- 6H-Ba3LuIr2O9: r²SCAN volume dependence of the magnetic moment, ∂ln m/∂ln V 1.19, K 137 GPa